Calculations on FeCoPtNi in Pmmm (-2% biaxial strain in the (001) plane) with GGA-PBE yield a longest Co–X distance (X = first-shell neighbor) of 2.622 Å and a lattice strain Δd/d_0 of the (001) planes of 1.966 %. With DFT-LDA, we obtain for CuCo2GaO4 in C2/m, No. 12 (+0.8% biaxial strain in the (100) plane) a longest Co–X distance (X = first-shell neighbor) of 1.892 Å and a lattice strain Δd/d_0 of the (100) planes of -0.529 %. Calculations on CoNiCuAl3 in Cmcm, No. 63 with r²SCAN yield a longest Co–X distance (X = first-shell neighbor) of 2.943 Å. Calculations on Ir2Co3 in Immm, No. 71 (-2.25% biaxial strain in the (001) plane) with GGA-PBE yield a longest Co–X distance (X = first-shell neighbor) of 2.841 Å and a lattice strain Δd/d_0 of the (001) planes of 1.974 %. Calculations on CoNiB in Ima2, No. 46 (+0.8% biaxial strain in the (001) plane) with GGA-PBEsol yield a longest Co–X distance (X = first-shell neighbor) of 2.690 Å and a lattice strain Δd/d_0 of the (001) planes of -0.734 %. With GGA-PBE, we obtain for FeCoB2 in Pmc2_1, No. 26 a longest Co–X distance (X = first-shell neighbor) of 2.140 Å. Calculations on Co3NiSi8 in C2/m, No. 12 (+1% uniaxial strain along [010]) with r²SCAN yield a longest Co–X distance (X = first-shell neighbor) of 2.314 Å and a mean lateral strain ε_lat of -0.291 %. With GGA-PBE, we obtain for CoPdSi2 in P21 (-0.8% biaxial strain in the (001) plane) a longest Co–X distance (X = first-shell neighbor) of 2.893 Å and a lattice strain Δd/d_0 of the (001) planes of 1.110 %. With r²SCAN, we obtain for RuCo2NiSi8 in C2/m, No. 12 (-2% biaxial strain in the (100) plane) a longest Co–X distance (X = first-shell neighbor) of 2.309 Å and a lattice strain Δd/d_0 of the (100) planes of 2.027 %. With GGA-PBE, we obtain for Co4Pd in Cmcm, No. 63 (+3% uniaxial strain along [100]) a longest Co–X distance (X = first-shell neighbor) of 3.120 Å and a mean lateral strain ε_lat of -0.983 %. With GGA-PBEsol, we obtain for MnFeCoNi in Pmm2, No. 25 (+0.8% biaxial strain in the (001) plane) a longest Co–X distance (X = first-shell neighbor) of 2.471 Å and a lattice strain Δd/d_0 of the (001) planes of -0.425 %. With GGA-PBEsol, we obtain for MnCoPt2 in Pmmm, No. 47 (-2.4% uniaxial strain along [100]) a longest Co–X distance (X = first-shell neighbor) of 2.694 Å and a mean lateral strain ε_lat of 0.586 %. Calculations on RuCo11 in Pmm2, No. 25 (-3% biaxial strain in the (001) plane) with GGA-PBE yield a longest Co–X distance (X = first-shell neighbor) of 2.586 Å and a lattice strain Δd/d_0 of the (001) planes of 2.457 %. Calculations on CrPt2CoO4 in P-1 (+0.8% biaxial strain in the (010) plane) with GGA-PBEsol yield a longest Co–X distance (X = first-shell neighbor) of 1.915 Å and a lattice strain Δd/d_0 of the (010) planes of -0.889 %. Calculations on CoNi3Ge2Si2 in Pm, No. 6 (+4.5% biaxial strain in the (001) plane) with GGA-PBEsol yield a longest Co–X distance (X = first-shell neighbor) of 2.998 Å and a lattice strain Δd/d_0 of the (001) planes of -4.629 %. With r²SCAN, we obtain for RuCo3NiSi10 in Imm2, No. 44 (+2% biaxial strain in the (001) plane) a longest Co–X distance (X = first-shell neighbor) of 2.336 Å and a lattice strain Δd/d_0 of the (001) planes of -2.252 %. With GGA-PBEsol, we obtain for MnFe3Ni3Co in Pmm2 (at 3 GPa) a longest Co–X distance (X = first-shell neighbor) of 2.818 Å and a ΔV/V of -1.593 %. Calculations on CaCo2O4 in Cmcm, No. 63 (-2.25% biaxial strain in the (001) plane) with DFT-LDA yield a longest Co–X distance (X = first-shell neighbor) of 2.016 Å and a lattice strain Δd/d_0 of the (001) planes of 2.176 %. With DFT-LDA, we obtain for PdPtCo2O4 in C2/m, No. 12 (+2% biaxial strain in the (010) plane) a longest Co–X distance (X = first-shell neighbor) of 1.899 Å and a lattice strain Δd/d_0 of the (010) planes of -1.617 %. Calculations on RuCo4Si10 in Immm, No. 71 (-0.75% biaxial strain in the (001) plane) with GGA-PBE yield a longest Co–X distance (X = first-shell neighbor) of 2.330 Å and a lattice strain Δd/d_0 of the (001) planes of 0.802 %. With GGA-PBE, we obtain for CoNiGeSi in P2_1, No. 4 (+1.2% uniaxial strain along [100]) a longest Co–X distance (X = first-shell neighbor) of 2.877 Å and a mean lateral strain ε_lat of -0.404 %. Calculations on CoNiAu2Sn4 in C2/m, No. 12 (-4.5% biaxial strain in the (001) plane) with r²SCAN yield a longest Co–X distance (X = first-shell neighbor) of 2.661 Å and a lattice strain Δd/d_0 of the (001) planes of 6.114 %. Calculations on Ru3Co5 in Pmm2, No. 25 (-3% biaxial strain in the (010) plane) with DFT-LDA yield a longest Co–X distance (X = first-shell neighbor) of 2.640 Å and a lattice strain Δd/d_0 of the (010) planes of 2.164 %. With GGA-PBE, we obtain for Co4B3 in C2/c (+0.5% uniaxial strain along [001]) a longest Co–X distance (X = first-shell neighbor) of 2.235 Å and a mean lateral strain ε_lat of -0.147 %. With PBE+D3(BJ), we obtain for CoSnH3 in Cmcm (-1.5% uniaxial strain along [001]) a longest Co–X distance (X = first-shell neighbor) of 1.630 Å and a mean lateral strain ε_lat of 0.252 %. Calculations on W2CoNi in Pmmm (+2.25% biaxial strain in the (001) plane) with GGA-PBE yield a longest Co–X distance (X = first-shell neighbor) of 2.730 Å and a lattice strain Δd/d_0 of the (001) planes of -1.199 %. With GGA-PBEsol, we obtain for CoFe in Imma, No. 74 (+1.6% biaxial strain in the (001) plane) a longest Co–X distance (X = first-shell neighbor) of 2.829 Å and a lattice strain Δd/d_0 of the (001) planes of -1.049 %. With GGA-PBEsol, we obtain for Ti2Ta2NbCo5 in P4/mmm, No. 123 (+3% biaxial strain in the (110) plane) (remark: doubtful) a longest Co–X distance (X = first-shell neighbor) of 3.157 Å. Calculations on IrCoSi2 in P2_1, No. 4 (+1.2% biaxial strain in the (001) plane) with GGA-PBEsol yield a longest Co–X distance (X = first-shell neighbor) of 2.905 Å and a lattice strain Δd/d_0 of the (001) planes of -1.378 %. With DFT-LDA, we obtain for La2Co3Cu3 in Pmmm, No. 47 (-1.2% biaxial strain in the (001) plane) a longest Co–X distance (X = first-shell neighbor) of 2.966 Å. With GGA-PBE, we obtain for LaYCo4P4 in C2/m, No. 12 (+2% biaxial strain in the (001) plane) a longest Co–X distance (X = first-shell neighbor) of 2.292 Å and a lattice strain Δd/d_0 of the (001) planes of -0.890 %. Calculations on Co2Ni3Si10 in Immm, No. 71 (+1.5% uniaxial strain along [100]) with r²SCAN yield a longest Co–X distance (X = first-shell neighbor) of 2.312 Å and a mean lateral strain ε_lat of -0.412 %.